{"compound": "LiCuBi2S6", "space_group": "R3", "system": "(0001)-plane biaxial strain: -1.2%", "method": "DFT (PBE)", "density of states within about 0.2 eV of the Fermi level [states/eV per atom]": 0.830, "energy relative to the unstrained cell [meV/atom]": 1.147, "mean in-plane stress, positive in tension [GPa]": -0.711}